When the reaction SiH2Cl2(g) → SiHCl2* + H* (dissociative adsorption) at the two atoms of one dimer (bare Si and bare Si) on clean silicon (001) 2×1 surface under an equibiaxial in-plane strain of −1.5% (2.29 nm² surface cell) is calculated with transition-state theory on HSE06-D3(BJ)//r2SCAN+rVV10 (remark: r2SCAN+rVV10 missed its lab check on barriers), the log10 r (r in s⁻¹ per free site), from the gas phase at 1 Torr and 400 °C is 3.5, the log10 r (r in s⁻¹ per free site), from the gas phase at 1 Torr and 600 °C is 3.0, the log10 r (r in s⁻¹ per free site), from the gas phase at 1 Torr and 800 °C is 2.8, the log10 r (r in s⁻¹ per free site), from the gas phase at 1 Torr and 1000 °C is 2.6, the log10(k/s⁻¹) from the adsorbed state at 400 °C is 9.8 and the log10(k/s⁻¹) from the adsorbed state at 600 °C is 10.3.